Y₂ScGaN₄ (space group No. 160) / r²SCAN+rVV10 / electron band mass 0.33 m_e
Cs2SiP2 (space group Ibam), -1.5% uniaxial strain along [010] / PBEsol / electron band mass 0.55 m_e